Calculated properties

compound	space group	system	functional	electron affinity (EA) [eV]
ScGeTaO6	P42nm	(100) surface, 9.3 Å film	GAM	4.9
Nb$_2$Mo$_2$O$_{11}$	R-3m	two-dimensional (2D) nanosheet, 2-layer slab	HSE06+D3	6.2